Sn2GeSe4 in C2/m by AM05 => calculated band gap 0.00 eV
In2AlGa5P6Sb2 in Pm by HSE => calculated band gap 0.40 eV